| compound | space group | theory | computed monolayer band gap [eV] |
|---|---|---|---|
| C4H7LiO2 | P2_1/c | HSE06 | 6.65 |